[r²SCAN+rVV10 with HSE06 band edges] 2H-MoSe2, Ti(Mo) (remark: this method missed its lab check on levels): zero phonon line (hole capture at charge -2) = 0.76 eV, relaxation energy (hole capture at charge -2) = 0.01 eV, emission width at 300 K (hole capture at charge -2) = 0.06 eV
[DD-RSH-CAM] hexagonal La2O3 (space group P-3m1), Pd on La's site (remark: a charge may not be stable): zero phonon line (hole capture at charge -2) = 3.82 eV, relaxation energy (hole capture at charge -2) = 2.20 eV, mean phonon energy (hole capture at charge -2) = 38 meV, lower bound on the Huang Rhys factor (hole capture at charge -2) = 57.2, classical barrier to nonradiative capture (hole capture at charge -2) = 0.30 eV, emission peak if radiative (hole capture at charge -2) = 1.62 eV
[r²SCAN with HSE06 band edges] HfZrO4 (space group P-1), Cr on Zr's site, an ordered alloy (remark: this method missed its lab check on levels): zero phonon line (electron capture at charge 0) = 3.54 eV, relaxation energy (electron capture at charge 0) = 1.07 eV, mean phonon energy (electron capture at charge 0) = 72 meV, lower bound on the Huang Rhys factor (electron capture at charge 0) = 14.8, classical barrier to nonradiative capture (electron capture at charge 0) = 1.42 eV, emission width at 300 K (electron capture at charge 0) = 0.70 eV
[r²SCAN+rVV10 with HSE06 band edges] alpha-As2Se3, Ti(i) (remark: a lower state may be missing): zero phonon line (hole capture at charge +1) = 1.15 eV, relaxation energy (hole capture at charge +1) = 0.12 eV, mean phonon energy (hole capture at charge +1) = 15 meV, lower bound on the Huang Rhys factor (hole capture at charge +1) = 8.4, classical barrier to nonradiative capture (hole capture at charge +1) = 2.12 eV, emission width at 300 K (hole capture at charge +1) = 0.19 eV